Calculated properties

Ca3Mg4Sc (space group P4/mmm), (110) surface, 8.0 Å film | PET-OMAD-S (machine-learned potential) | surface energy: 0.62 J/m²
InCuFe2Se4 (space group No. 121), Cd(In), 1/4 substitution | DFT (r2SCAN) (remark: doubtful) | net spin moment of the cell: 0.002 μB | largest spin moment on one atom: 3.360 μB
Au5Ag (space group Cmmm), (100) surface, 12.4 Å film | EAM (force field) | surface energy: 1.02 J/m²
Hf2In4Ga (space group No. 127) | revTPSS | density of states within about 0.4 eV of the Fermi level: 0.467 states/eV per atom
TaOI2, V(I)^{×} (site 1 of 2) in a sheet, vs. pure elements, 32 atoms/cell | DFT (r2SCAN) | defect formation energy: 2.78 eV
Cu2SiSeTe2 (100) (space group No. 36), 12.2-Å-thick slab | LAK (remark: doubtful: it includes the strain energy of another functional's geometry) | surface energy: 0.19 J/m²
In3AlN4 (space group P3m1), Sn substituting for Al (site 2 of 2), 25% Sn | hybrid DFT (HSE06) | theoretical gap between filled and empty levels: 0.000 eV
Ta2SnO6 (space group C2/m), (010) surface, 7.7 Å film | hybrid DFT (HSE06) | surface energy: 0.54 J/m²
ScGe2TaO8 (space group I-4m2) | SevenNet-0+D3(BJ) (machine-learned potential) | volume: 11.4 Å³ per atom
Sr2MgPd4Sb3 (space group No. 115), Bi(Sb) (5-fold site), 6.67% Bi substitution | EV93 | density of states within about 0.4 eV of the Fermi level: 0.435 states/eV per atom
Co2Al2Si (space group No. 164), Cd(Al), 1/12 substitution | optB86b-vdW (remark: doubtful: it includes the strain energy of another functional's geometry) | substitution energy: 1.81 eV
AgCu3Au4Sn4 (010) (space group No. 12), 19.6-Å-thick slab | DFT (PBEsol) | surface energy: 0.86 J/m²
IrRhCoAl3 (110) (space group No. 99), 6.2-Å-thick slab | DFT (r2SCAN) | density of states within about 0.2 eV of the Fermi level: 0.440 states/eV per atom | spin polarisation near the Fermi level: -10.34 % | largest spin moment on one atom: 1.156 μB
SrNi2Ga2 (100) (space group No. 139), 12.4-Å-thick slab | DFT (r2SCAN) | surface energy: 1.10 J/m²
NaSrVF6 (space group P312), neutral H interstitial, 27-atom cell, from the pure elements | DFT (PBEsol) | defect formation energy: 1.69 eV
Sr2TeBr2 (space group No. 166), ultrathin sheet, layer count 1 | rVV10 | energy of formation: -2.09 eV per atom
Bi4STe2Se3 (space group No. 8) | PET-MAD-S 1.6+D3(BJ) (machine-learned potential) | energy of formation: -0.39 eV per atom
Zr5P2S4 (space group R-3m), neutral S vacancy (6-fold site), 33-atom cell, from the pure elements | MACE-MPA-0 (machine-learned potential) (remark: doubtful: it includes the strain energy of another functional's geometry) | defect formation energy: 3.89 eV
La3HfSb5 (space group No. 193), V(Sb)^{×} (7-fold site), vs. pure elements, 36 atoms/cell | DFT (r2SCAN) | defect formation energy: 2.06 eV
MgZnTe2 (010) (space group No. 33), 17.7-Å-thick slab | DFT (r2SCAN) | theoretical band gap: 2.70 eV
Zn2SiF8 (space group No. 12), Cl(F) (2-fold site), 1/24 substitution | hybrid DFT (HSE06) | theoretical widest gap near the Fermi level: 6.172 eV | theoretical gap between filled and empty levels: 6.172 eV
TiRuCoAl (110) (space group No. 216), 10.4-Å-thick slab | DFT (PBEsol) | density of states within about 0.2 eV of the Fermi level: 0.560 states/eV per atom
Zr3Pd4P4 (space group No. 71), S(P) (8-fold site), 1/12 substitution | DFT (PBEsol) | density of states within about 0.4 eV of the Fermi level: 0.399 states/eV per atom
SrMg2Sn4 (space group No. 2), Ge(Sn) (site 4 of 4), 1/16 substitution | DFT (PBEsol) | density of states within about 0.4 eV of the Fermi level: 0.413 states/eV per atom